When the reaction Hf(NMe2)4 → Hf(NMe2)3* + NMe2* (Hf(NMe2)4 = tetrakis(dimethylamido)hafnium) at a full inhibitor layer of acetone (bound by acetone → C3H5O* + ½ H2; 4.7 per nm²), less one molecule per cell, on bare W(110) slab (surface cell area 1.48 nm², p = 10 Pa) is calculated with transition-state theory on r2SCAN+rVV10 (remark: not checked against measurements; from a constrained structure, not a true saddle; the product can fall back, so it assumes a further step that takes 1 s; with estimated vibrations), the log10(net TOF / s⁻¹) at 150 °C, without competing reactions is -13.0, the log10(net TOF / s⁻¹) at 250 °C, without competing reactions is -14.3 and the log10(net TOF / s⁻¹) at 350 °C, without competing reactions is -15.1.
When the reaction Mo(PhEt)2 → C16H19Mo* + H* (by C-H scission, on the surface's metal atoms; Mo(PhEt)2 = bis(ethylbenzene)molybdenum) on pristine cubic TaN(100), distorted (surface cell area 1.54 nm², p = 10 Pa) is calculated with transition-state theory on optB88-vdW//r2SCAN+rVV10 (remark: r2SCAN+rVV10 missed its lab check on sticking probabilities; a higher saddle may lie on the way; a structure isn't fully relaxed; its electronic state is in doubt; the adsorbed molecule has a nearly broken bond; the ideal slab's distortion is peculiar to this cell), the log10(net TOF / s⁻¹) at 150 °C, without competing reactions is 4.2, the log10(net TOF / s⁻¹) at 250 °C, without competing reactions is 4.1, the log10(net TOF / s⁻¹) at 350 °C, without competing reactions is 4.1 and the log10(net TOF / s⁻¹) at 450 °C, without competing reactions is 4.0.
When the reaction O-H* + WCl5 → O-WCl4* + HCl on TiN(111) with a full monolayer of O at the next-layer N lattice sites and 1/3 ML H bonded to O (surface cell area 0.93 nm², p = 10 Pa) is calculated with transition-state theory on r2SCAN+rVV10 (remark: this method missed its lab check on sticking probabilities; a lower path may exist; crowded by its periodic images; includes a surface proton's move; other bonds change too; the adsorbed molecule is an ion), the log10(net TOF / s⁻¹) at 150 °C, without competing reactions is 0.8, the log10(net TOF / s⁻¹) at 250 °C, without competing reactions is 3.1, the log10(net TOF / s⁻¹) at 350 °C, without competing reactions is 3.1 and the log10(net TOF / s⁻¹) at 450 °C, without competing reactions is 2.6.
We ran transition-state theory on ωB97M-V//r2SCAN+rVV10 on the reaction Ru(EtCp)* + H2 → RuH(EtCp)* + H* (with that H on an atom that held the fragment) on hydroxylated monoclinic ZrO2(-111), with 4.5 bridging OH per nm², carrying the product of O-H* + Ru(EtCp)(dmpd) → O-Ru(EtCp)* + Hdmpd (1.33 nm² cell, gas at 10 Pa) (remark: not checked against measurements; a barrierless path may exist; includes a rearrangement of the surface; the adsorbed and transition states count from slightly different forms of the surface; the product can fall back, so it assumes a further step that takes 1 s; the reference surface relaxed to a lower form; the surface rearranged as it relaxed; with estimated vibrations) and found that its log10(net TOF / s⁻¹) at 150 °C, without competing reactions is -2.4, its log10(net TOF / s⁻¹) at 250 °C, without competing reactions is -1.9, its log10(net TOF / s⁻¹) at 350 °C, without competing reactions is -3.2 and its log10(net TOF / s⁻¹) at 450 °C, without competing reactions is -4.2.
When the reaction Hf(MeCp)2Me(OMe) → Hf(MeCp)2(OMe)* + Me* (Hf(MeCp)2Me(OMe) = methoxo(methyl)bis(methylcyclopentadienyl)hafnium) on fluorine-functionalized amorphous Al2O3 at a coverage of 7.2 F/nm² (surface cell area 2.22 nm², p = 10 Pa) is calculated with transition-state theory on HSE06-D3(BJ)//r2SCAN+rVV10 (remark: r2SCAN+rVV10 missed its lab check on sticking probabilities; a lower path may exist; a structure isn't fully relaxed; one patch of a glass that a learned potential made; the product can fall back, so it assumes a further step that takes 1 s; the slab has a lower form; with estimated vibrations), the log10(net TOF / s⁻¹) at 150 °C, without competing reactions is -9.4, the log10(net TOF / s⁻¹) at 250 °C, without competing reactions is -7.6, the log10(net TOF / s⁻¹) at 350 °C, without competing reactions is -6.4 and the log10(net TOF / s⁻¹) at 450 °C, without competing reactions is -6.9.
We ran transition-state theory on optB88-vdW//r2SCAN+rVV10 on the reaction O-H* + Ru(PhEt)(Et-chd) → O-Ru(Et-chd)(PhEt·H)* (Ru(PhEt)(Et-chd) = (1-ethyl-1,4-cyclohexadiene)(ethylbenzene)ruthenium) on amorphous Si2N2O (1.7 NH2/nm², 3.4 OH/nm², 3.4 NH/nm²) (surface cell area 1.18 nm², p = 10 Pa) (remark: r2SCAN+rVV10 missed its lab check on sticking probabilities; a higher saddle may lie on the way; a lower path may exist; an unconfirmed saddle; crowded by its periodic images; from a constrained structure, not a true saddle; its edge-sharing tetrahedra may be unusually reactive; one patch of a glass that a learned potential made; the product can fall back, so it assumes a further step that takes 1 s; the slab has a lower form; with estimated vibrations) and found that its log10(net TOF / s⁻¹) at 150 °C, without competing reactions is -16.0, its log10(net TOF / s⁻¹) at 250 °C, without competing reactions is -16.0, its log10(net TOF / s⁻¹) at 350 °C, without competing reactions is -16.1 and its log10(net TOF / s⁻¹) at 450 °C, without competing reactions is -16.1.
When the reaction HfCp2Me2 → C12H15Hf* + H* (by C-H scission; HfCp2Me2 = bis(cyclopentadienyl)dimethylhafnium) at a full inhibitor layer of aniline (bound by aniline → C6H6N* + ½ H2; 1.9 per nm²), less one molecule per cell, on bare Ru(0001) slab (surface cell area 1.57 nm², p = 10 Pa) is calculated with transition-state theory on rev-vdW-DF2//r2SCAN+rVV10 (remark: not checked against measurements; assumes that the H is carried off; with estimated vibrations), the log10(net TOF / s⁻¹) at 150 °C, without competing reactions is 4.1, the log10(net TOF / s⁻¹) at 250 °C, without competing reactions is 4.1 and the log10(net TOF / s⁻¹) at 350 °C, without competing reactions is 3.8.
We ran transition-state theory on HSE06-D3(BJ)//r2SCAN+rVV10 on the reaction N-H* + Ru(tmm)(CO)3 → N-Ru(CO)3(tmm·H)* (Ru(tmm)(CO)3 = tricarbonyl(trimethylenemethane)ruthenium) on aminated m-HfO2(001) with 3.8 bridging NH2/nm² and 3.8 bridging OH/nm² (surface cell area 1.06 nm², p = 10 Pa) (remark: r2SCAN+rVV10 missed its lab check on sticking probabilities; a lower, reacted state exists; the product can fall back, so it assumes a further step that takes 1 s; the slab has a lower form; with estimated vibrations) and found that its log10(net TOF / s⁻¹) at 150 °C, without competing reactions is -14.0, its log10(net TOF / s⁻¹) at 250 °C, without competing reactions is -13.7, its log10(net TOF / s⁻¹) at 350 °C, without competing reactions is -13.6 and its log10(net TOF / s⁻¹) at 450 °C, without competing reactions is -13.5.
When the reaction Hf(MeCp)2Me(OMe) → Hf(MeCp)2(OMe)* + Me* (opening one of the surface's Si-N bonds; Hf(MeCp)2Me(OMe) = methoxo(methyl)bis(methylcyclopentadienyl)hafnium) on amorphous Si3N4 surface with 4.3 F atoms and 4.3 NH groups per nm² (surface cell area 1.16 nm², p = 10 Pa) is calculated with transition-state theory on HSE06-D3(BJ)//r2SCAN+rVV10 (remark: r2SCAN+rVV10 missed its lab check on sticking probabilities; its edge-sharing tetrahedra may be unusually reactive; one patch of a glass that a learned potential made; the product can fall back, so it assumes a further step that takes 1 s; the saddle may be that of another motion; the slab has a lower form; with estimated vibrations), the log10(net TOF / s⁻¹) at 150 °C, without competing reactions is -7.1, the log10(net TOF / s⁻¹) at 250 °C, without competing reactions is -6.7, the log10(net TOF / s⁻¹) at 350 °C, without competing reactions is -7.5 and the log10(net TOF / s⁻¹) at 450 °C, without competing reactions is -8.9.
When the reaction C4H7O2* + H2 → nPrCOOH + H* at a full inhibitor layer of butanoic acid (bound by nPrCOOH → C4H7O2* + ½ H2; 6.1 per nm²) on bare Cu(111) slab (surface cell area 1.48 nm², p = 10 Pa) is calculated with transition-state theory on r2SCAN+rVV10 (remark: this method missed its lab check on layers' densities and losses), the log10(net TOF / s⁻¹) at 150 °C, without competing reactions is -4.4, the log10(net TOF / s⁻¹) at 250 °C, without competing reactions is -3.0, the log10(net TOF / s⁻¹) at 350 °C, without competing reactions is -2.1 and the log10(net TOF / s⁻¹) at 450 °C, without competing reactions is -1.4.
When the reaction Si-H* + Ru(PhEt)(Et-chd) → Si-Ru(Et-chd)(PhEt·H)* (Ru(PhEt)(Et-chd) = (1-ethyl-1,4-cyclohexadiene)(ethylbenzene)ruthenium) on 4H-SiC(0001) with 1 ML of H (one atop each surface Si) (surface cell area 0.98 nm², p = 10 Pa) is calculated with transition-state theory on rev-vdW-DF2//r2SCAN+rVV10 (remark: this method missed its lab check on sticking probabilities; a higher saddle may lie on the way; a lower path may exist; crowded by its periodic images; on the hexagonally stacked one of this polytype's two terraces; the product can fall back, so it assumes a further step that takes 1 s; with estimated vibrations), the log10(net TOF / s⁻¹) at 150 °C, without competing reactions is -35.4, the log10(net TOF / s⁻¹) at 250 °C, without competing reactions is -31.1, the log10(net TOF / s⁻¹) at 350 °C, without competing reactions is -28.3 and the log10(net TOF / s⁻¹) at 450 °C, without competing reactions is -26.2.
We ran transition-state theory on optB88-vdW//r2SCAN+rVV10 on the reaction O-[C3H9Si]* + ZrCp(NMe2)3 → O-Zr(C5H5)(NMe2)2* + [C3H9Si]NMe2 (ZrCp(NMe2)3 = (cyclopentadienyl)tris(dimethylamido)zirconium) at a full inhibitor layer of (dimethylamino)trimethylsilane (bound by SiMe3(NMe2) + H* → SiC3H9* + C2H7N; 2.8 per nm²), less one molecule per cell, on amorphous SiO2 film surface with an areal OH density of 4.1/nm² (surface cell area 1.45 nm², p = 10 Pa) (remark: not checked against measurements; a higher saddle may lie on the way; a spectator ligand has slipped on or left its metal; from a constrained structure, not a true saddle; one patch of a glass that a learned potential made; the slab has a lower form; with estimated vibrations) and found that its log10(net TOF / s⁻¹) at 150 °C, without competing reactions is -26.0, its log10(net TOF / s⁻¹) at 250 °C, without competing reactions is -21.7 and its log10(net TOF / s⁻¹) at 350 °C, without competing reactions is -18.8.
We ran transition-state theory on HSE06-D3(BJ)//r2SCAN+rVV10 on the reaction Ru(acac)2(CO)* + H2 → RuH(acac)(CO)* + Hacac on amorphous TiO2 with 4.1 OH per nm², carrying the product of Ru(acac)2(CO)2 → Ru(acac)2(CO)* + CO (surface cell area 1.46 nm², p = 10 Pa) (remark: not checked against measurements; one patch of a glass that a learned potential made) and found that its log10(net TOF / s⁻¹) at 150 °C, without competing reactions is -9.0, its log10(net TOF / s⁻¹) at 250 °C, without competing reactions is -6.9, its log10(net TOF / s⁻¹) at 350 °C, without competing reactions is -5.5 and its log10(net TOF / s⁻¹) at 450 °C, without competing reactions is -4.5.
We ran transition-state theory on HSE06-D3(BJ)//r2SCAN+rVV10 on the reaction HfCl4 → HfCl3* + Cl* at a full inhibitor layer of butylphosphonic acid (bound by BuPO3H2 → PC4H10O3* + H*; 2.8 per nm²) on wurtzite CoO(0001) with 5.7 bridging OH per nm² (a model of cobalt's native oxide) (1.40 nm² cell, gas at 10 Pa) (remark: not checked against measurements; a higher saddle may lie on the way; from a constrained structure, not a true saddle; other bonds change too; the product can fall back, so it assumes a further step that takes 1 s; with estimated vibrations) and found that its log10(net TOF / s⁻¹) at 150 °C, without competing reactions is 2.7, its log10(net TOF / s⁻¹) at 250 °C, without competing reactions is 2.5 and its log10(net TOF / s⁻¹) at 350 °C, without competing reactions is 1.1.
We ran transition-state theory on ωB97M-V//r2SCAN+rVV10 on the reaction Ge-H* + HfCl4 → Ge-HfCl3* + HCl on Ge(100)-(2×1):H with one H per dimer atom (surface cell area 1.28 nm², p = 10 Pa) (remark: r2SCAN+rVV10 missed its lab check on sticking probabilities; with estimated vibrations) and found that its log10(net TOF / s⁻¹) at 150 °C, without competing reactions is -12.3, its log10(net TOF / s⁻¹) at 250 °C, without competing reactions is -9.8, its log10(net TOF / s⁻¹) at 350 °C, without competing reactions is -8.1 and its log10(net TOF / s⁻¹) at 450 °C, without competing reactions is -6.9.
We ran transition-state theory on rev-vdW-DF2//r2SCAN+rVV10 on the reaction [C6H6N]* + MoO2Cl2 → Cl* + [C6H6N]MoO2Cl at a full inhibitor layer of aniline (bound by aniline + OH* → C6H6N* + H2O; 4.9 per nm²), less one molecule per cell, on (0001)-oriented wurtzite ZnO with a hydroxyl-terminated surface carrying 5.6 bridged OH groups/nm² (surface cell area 1.44 nm², p = 10 Pa) (remark: not checked against measurements; an unconfirmed saddle; the polar slab has an unscreened field; with estimated vibrations) and found that its log10(net TOF / s⁻¹) at 250 °C, without competing reactions is -0.3, its log10(net TOF / s⁻¹) at 400 °C, without competing reactions is -0.6 and its log10(net TOF / s⁻¹) at 550 °C, without competing reactions is -0.8.
When the reaction MoF6 → MoF5* + F* on GaN(0001), with OH on three in four of the top Ga atoms and H2O on the rest (1.05 nm² cell, gas at 10 Pa) is calculated with transition-state theory on optB88-vdW//r2SCAN+rVV10 (remark: r2SCAN+rVV10 missed its lab check on sticking probabilities; includes a surface proton's move; other bonds change too; the polar slab has an unscreened field; the product can fall back, so it assumes a further step that takes 1 s; the saddle may be that of another motion; the slab has a lower form; with estimated vibrations), the log10(net TOF / s⁻¹) at 150 °C, without competing reactions is -1.2, the log10(net TOF / s⁻¹) at 250 °C, without competing reactions is 0.7, the log10(net TOF / s⁻¹) at 350 °C, without competing reactions is -0.4 and the log10(net TOF / s⁻¹) at 450 °C, without competing reactions is -2.3.
When the reaction O-H* + Ru(EtCp)2 → O-Ru(EtCp)* + EtCpH (Ru(EtCp)2 = bis(ethylcyclopentadienyl)ruthenium) at a full inhibitor layer of pyridine (bound by pyridine → C5H4N* + H*; 2.0 per nm²) on a-MoO3 surface (4.1 OH nm⁻²) representing the native oxide of molybdenum (surface cell area 1.46 nm², p = 10 Pa) is calculated with transition-state theory on rev-vdW-DF2//r2SCAN+rVV10 (remark: not checked against measurements; a higher saddle may lie on the way; a structure isn't fully relaxed; its electronic state is in doubt; no saddle was found; one patch of a glass that a learned potential made; the products lie above the transition state; with estimated vibrations), the log10(net TOF / s⁻¹) at 150 °C, without competing reactions is -10.9, the log10(net TOF / s⁻¹) at 250 °C, without competing reactions is -8.0 and the log10(net TOF / s⁻¹) at 350 °C, without competing reactions is -6.0.
When the reaction Hf(NMe2)4 → Hf(NMe2)3* + NMe2* (Hf(NMe2)4 = tetrakis(dimethylamido)hafnium) at a full inhibitor layer of butanethiol (bound by BuSH → C4H9S* + H*; 4.4 per nm²), less one molecule per cell, on unpassivated (010)-oriented NiSi (Pnma axes, with b the smallest lattice constant) (surface cell area 1.13 nm², p = 10 Pa) is calculated with transition-state theory on optB88-vdW//r2SCAN+rVV10 (remark: not checked against measurements; crowded by its periodic images; from a constrained structure, not a true saddle; the final products' energy is unknown; the reference layer relaxed to a lower form; the slab has a lower form; with estimated vibrations), the log10(net TOF / s⁻¹) at 150 °C, without competing reactions is -41.5, the log10(net TOF / s⁻¹) at 250 °C, without competing reactions is -34.9 and the log10(net TOF / s⁻¹) at 350 °C, without competing reactions is -30.4.
When the reaction MoF6 → MoF5* + F* on Mo(110) surface covered by half a monolayer of oxygen on triply coordinated sites in a (2×1) pattern (surface cell area 1.12 nm², p = 10 Pa) is calculated with transition-state theory on r2SCAN+rVV10 (remark: this method missed its lab check on sticking probabilities; from a constrained structure, not a true saddle; includes a rearrangement of the surface; its electronic state is in doubt; the product can fall back, so it assumes a further step that takes 1 s; with estimated vibrations), the log10(net TOF / s⁻¹) at 150 °C, without competing reactions is 3.7, the log10(net TOF / s⁻¹) at 250 °C, without competing reactions is 3.1, the log10(net TOF / s⁻¹) at 350 °C, without competing reactions is 2.7 and the log10(net TOF / s⁻¹) at 450 °C, without competing reactions is 2.4.
When the reaction Hf(OtBu)4 → Hf(OtBu)3* + OtBu* (Hf(OtBu)4 = tetrakis(tert-butoxo)hafnium) on bare NiAl(110) (0.92 nm² cell, gas at 10 Pa) is calculated with transition-state theory on r2SCAN+rVV10 (remark: this method missed its lab check on sticking probabilities; crowded by its periodic images; the product can fall back, so it assumes a further step that takes 1 s; the saddle may be that of another motion; with estimated vibrations), the log10(net TOF / s⁻¹) at 150 °C, without competing reactions is -12.4, the log10(net TOF / s⁻¹) at 250 °C, without competing reactions is -12.2, the log10(net TOF / s⁻¹) at 350 °C, without competing reactions is -13.6 and the log10(net TOF / s⁻¹) at 450 °C, without competing reactions is -14.5.
We ran transition-state theory on HSE06-D3(BJ)//r2SCAN+rVV10 on the reaction MoOCl4 → MoOCl3* + Cl* (opening one of the surface's Si-Ge bonds) on Si0.5Ge0.5(100) with Si–Ge dimers each carrying OH on the Si and H on the Ge, the OH alternating sides along the row (surface cell area 1.22 nm², p = 10 Pa) (remark: r2SCAN+rVV10 missed its lab check on sticking probabilities; a lower path may exist; an electron probably moves on adsorption; one random arrangement of the alloy; the product can fall back, so it assumes a further step that takes 1 s; the saddle covers only part of the step; the saddle may be that of another motion; with estimated vibrations) and found that its log10(net TOF / s⁻¹) at 150 °C, without competing reactions is -1.9, its log10(net TOF / s⁻¹) at 250 °C, without competing reactions is -1.8, its log10(net TOF / s⁻¹) at 350 °C, without competing reactions is -1.7 and its log10(net TOF / s⁻¹) at 450 °C, without competing reactions is -1.8.
When the reaction O-H* + MoCl5 → O-MoCl4* + HCl at a full inhibitor layer of (dimethylamino)trimethylsilane (bound by SiMe3(NMe2) + H* → SiC3H9* + C2H7N; 2.3 per nm²), less one molecule per cell, on hydroxylated rutile SnO2 (110) slab with 4.7 terminal OH/nm² and 4.7 bridging OH/nm² (surface cell area 1.29 nm², p = 10 Pa) is calculated with transition-state theory on rev-vdW-DF2//r2SCAN+rVV10 (remark: not checked against measurements; sensitive to the slab's thickness; with estimated vibrations), the log10(net TOF / s⁻¹) at 250 °C, without competing reactions is 2.6, the log10(net TOF / s⁻¹) at 400 °C, without competing reactions is 1.9 and the log10(net TOF / s⁻¹) at 550 °C, without competing reactions is 1.5.